{"compound": "(010) CoPt₂Ni₂ surface", "space_group": "Imm2, no. 44", "system": "3.6 Å film", "method": "GGA-PBEsol", "work function [eV]": 5.08}
{"compound": "(0001) Ni₃Sn surface", "space_group": "P6₃/mmc, no. 194", "system": "6.3 Å film", "method": "GGA-PBEsol", "surface energy [J/m²]": 1.69}
{"compound": "ZrTa2C3", "space_group": "P-3m1", "system": "Sc substituting for Zr, 1 in 4", "method": "r2SCAN+rVV10", "substitution energy [eV]": -0.10}
{"compound": "CoNi₃Si₄", "system": "(100) film, about 8 Å thick (on the ordered crystal's own axes), with Ge for the outermost Si", "method": "GGA-PBE", "mean distance to the nearest neighbour [Å]": 2.297, "height between the outermost atoms [Å]": 7.070, "distance from a replaced site to the nearest atom of the rest of the film [Å]": 2.396}